Within DFT-r2SCAN, Sn substituting for Al in Hf2WAl3 (space group R-3m) (1 in 12) is found to have a D(E) averaged from about 0.4 eV below to about 0.4 eV above EF of 0.542 states/eV per atom.
A Fe substitutional on Co in CaCo₂PSi (space group I4mm, no. 107) (1/10 substitution) was studied in DFT (LDA), where its D(E) averaged from about 0.4 eV below to about 0.4 eV above EF equals 0.612 states/eV per atom.
A neutral Zn-on-Cd antisite defect (site 1 of 3) in Cd₃Se₃TeZn (space group Pm, no. 6) (supercell size: 32 atoms, reference: pure elements) was studied in r²SCAN+D3(BJ)-ATM, where its formation energy E_f equals -0.05 eV.
Within rVV10, a S substitutional on Cl in Li₂IrCl₆ (lithium hexachloroiridate(IV)) (space group R-3, no. 148) (4.17% S doping) is found to have a D(E) averaged from about 0.4 eV below to about 0.4 eV above EF of 0.514 states/eV per atom, a spin polarization ratio near the Fermi energy of -29.25 %, a total magnetic moment per cell of 0.967 Bohr magnetons and a maximum atom-resolved spin moment of 0.504 Bohr magnetons.
Within HSE12+SOC, Al₈B₁₈Zr (space group R-3m, no. 166) (pair in the far arrangement) is found to have a D(E) averaged from about 0.4 eV below to about 0.4 eV above EF of 0.102 states/eV per atom.
Within DFT-HSE06, Cs₂H₄Pd (space group I4/mmm, no. 139) is found to have a compression modulus of 12 GPa.
AsRhTe (space group P2₁/c, no. 14) was studied in MACE-MPA-0 (machine-learned potential), where its compression modulus equals 111 GPa.
A (110)-oriented surface of NbReS₂Te₂ (space group Imm2, no. 44) (15.3 Å thick film) was studied in DFT-r2SCAN, where its electron work function equals 4.80 eV.